PET-OMat-S+D3(BJ) (machine-learned potential) gives a neutral vacancy on the tellurium sublattice (V_Te) (site 3 of 4) in ordered Sb2S0.5Se0.5Te2 (R3m, No. 160) (supercell size: 40 atoms, reference: pure elements) a formation enthalpy of 1.77 eV.

r2SCAN+SOC predicts that a neutral vacancy on the nitrogen sublattice (V_N) (next to 6 Zr) in N4TaZr3 (R-3m, No. 166) (supercell size: 32 atoms, reference: pure elements) (remark: doubtful: it includes the strain energy of another functional's geometry) has a formation enthalpy of 3.50 eV.

rVV10 predicts that a neutral O vacancy (next to 1 U) in USb2O6 (C2/m) (36-atom cell, from the pure elements) has a formation enthalpy of 3.93 eV.

SevenNet-l3i5 (machine-learned potential) predicts that a neutral native antimony interstitial (Sb_i) in ordered Hf0.5Zr0.5Sb0.5As0.5 (P-3m1, No. 164) (supercell size: 32 atoms, reference: pure elements) has a formation enthalpy of 2.55 eV.

r2SCAN predicts that a neutral nitrogen interstitial defect (N_i) in O12Sr3Ta4 (Im-3, No. 204) (supercell size: 38 atoms, reference: pure elements) (remark: doubtful) has a formation enthalpy of 1.54 eV.

PBEsol gives a neutral vacancy on the selenium sublattice (V_Se) in La2PtSe (P6_3/mmc, No. 194) (supercell size: 32 atoms, reference: pure elements) a formation enthalpy of 4.17 eV.

r2SCAN+rVV10 predicts that a neutral vacancy on the nitrogen sublattice (V_N) in CCrHfN (Cm, No. 8) (supercell size: 32 atoms, reference: pure elements) (remark: doubtful: it includes the strain energy of another functional's geometry) has a formation enthalpy of 3.04 eV.

r2SCAN+D3(BJ)-ATM predicts that a neutral vacancy on the sulfur sublattice (V_S) in BaO8S2Zn (P-3, No. 147) (supercell size: 36 atoms, reference: pure elements) has a formation enthalpy of 13.86 eV.

r2SCAN+SOC gives a neutral vacancy on the palladium sublattice (V_Pd) in In4Pd2Rh (I4/mmm, No. 139) (supercell size: 28 atoms, reference: pure elements) a formation enthalpy of 0.88 eV.

PET-OMat-S (machine-learned potential) gives a neutral vacancy on the antimony sublattice (V_Sb) in As2La4SbTe (P2/m, No. 10) (supercell size: 32 atoms, reference: pure elements) a formation enthalpy of 2.94 eV.

PBEsol predicts that a neutral Pd-on-Rh antisite (site 2 of 3) in Y4Rh3Pd (P4/mmm) (32-atom cell, from the pure elements) has a formation enthalpy of -0.12 eV.

LDA predicts that a neutral manganese antisite on the iodine site (Mn_I) in GeI6Mn2 (P-31m, No. 162) (supercell size: 27 atoms, reference: pure elements) (remark: not the ground state) has a formation enthalpy of 4.14 eV.

HSE06 predicts that a neutral W vacancy in WCrB (Pnma) (24-atom cell, from the pure elements) (remark: doubtful: it includes the strain energy of another functional's geometry) has a formation enthalpy of 3.50 eV.

SevenNet-l3i5 (machine-learned potential) predicts that a neutral vacancy on the indium sublattice (V_In) in Al3Ga2InP6 (P3m1, No. 156) (supercell size: 48 atoms, reference: pure elements) has a formation enthalpy of 2.57 eV.

r2SCAN+SOC gives a neutral vacancy on the copper sublattice (V_Cu) in Cu2GaHf2 (P4/mbm, No. 127) (supercell size: 30 atoms, reference: pure elements) (remark: doubtful: it includes the strain energy of another functional's geometry) a formation enthalpy of 1.25 eV.

PET-MAD-S 1.6 (machine-learned potential) gives a neutral vacancy on the carbon sublattice (V_C) (site 3 of 6) in C3Hf3NZr (Cm, No. 8) (supercell size: 48 atoms, reference: pure elements) a formation enthalpy of 2.11 eV.

r2SCAN+D3(BJ)-ATM gives a neutral vacancy on the hydrogen sublattice (V_H) (site 2 of 2) in orthorhombic BaH4O8P2 (supercell size: 60 atoms, reference: pure elements) (remark: doubtful: the cell isn't fully relaxed) a formation enthalpy of 3.08 eV.

PET-OMat-S (machine-learned potential) gives a neutral vacancy on the titanium sublattice (V_Ti) in FeSiTi (P-62m, No. 189) (supercell size: 27 atoms, reference: pure elements) a formation enthalpy of 3.19 eV.

r2SCAN-L gives a neutral N vacancy (site 5 of 6) in Hf7ZrN6 (Pm) (28-atom cell, from the pure elements) (remark: doubtful: it includes the strain energy of another functional's geometry) a formation enthalpy of 3.63 eV.

PBEsol predicts that a neutral tellurium antisite on the arsenic site (Te_As) in As2Pd7Te2Zn (I4/mmm, No. 139) (supercell size: 24 atoms, reference: pure elements) has a formation enthalpy of 0.06 eV.

PET-OMat-S (machine-learned potential) gives a neutral molybdenum antisite on the selenium site (Mo_Se) (next to 2 Mo and 1 W) in a sheet of Mo2Se6W (supercell size: 27 atoms, reference: pure elements) a formation enthalpy of 4.88 eV.

r2SCAN+rVV10+SOC gives a neutral lanthanum antisite on the gallium site (La_Ga) (4-fold site) in ordered LaNi2In0.5Ga1.5 (P-4m2, No. 115) (supercell size: 30 atoms, reference: pure elements) (remark: doubtful: it includes the strain energy of another functional's geometry) a formation enthalpy of 1.01 eV.

PET-MAD-S 1.6 (machine-learned potential) predicts that a neutral Cu-on-Sn antisite in Ni3AgCu2Sn2 (P-4m2) (32-atom cell, from the pure elements) has a formation enthalpy of 0.51 eV.

r2SCAN predicts that a neutral O vacancy (next to 1 Mn and 1 Nb) in Ba3MnNb2O9 (P-3m1) (30-atom cell, from the pure elements) has a formation enthalpy of 6.06 eV.